Crystal  Symmetry  lab value  Method  Mean electron effective mass [m_e]
RbAuF6  R-3m  -  r²SCAN  4.90
Cl₆SnTl₂Zn  P1, No. 1  -  r2SCAN+rVV10  0.84
Cs₅S₃  I4/m, No. 87  -  r2SCAN+rVV10  1.10
MgCd2WO6  P21/c  -  r²SCAN  0.99
Br₂Cs₂I₄Pt  I4/mmm, No. 139  -  r2SCAN+rVV10  0.42
Cl₈Rb₆Sn  R3̄, No. 148  -  r2SCAN+rVV10  2.70
Cs₃PaS₈  I4̄2m, No. 121  -  r2SCAN+rVV10  13.00
Ca₂NpO₅  C2/c, No. 15  -  r²SCAN  4.80
HISSn  C2/m, No. 12  -  r2SCAN+rVV10  0.39
Br₆K₂TlU  C2/m, No. 12  -  r2SCAN+U  1.40
scheelite-type GeHfO₄  -  -  r²SCAN  0.89
AgBi₂Cs₃K₂  R3̄m, No. 166  -  r2SCAN+rVV10  0.18
I₅Na₃Rb₂  C2/m, No. 12  -  r2SCAN+rVV10  0.33
Nb₂O₅  C2, No. 5  Nb2O5 (α): electron mass = 4 m_e (oxygen-deficient, n-type, Seebeck effect)  r²SCAN  1.20
Fe₂RbSe₃  Cmcm, No. 63  -  r2SCAN+rVV10  4.40
F₆KLiPb  P3̄1c, No. 163  -  r²SCAN  1.30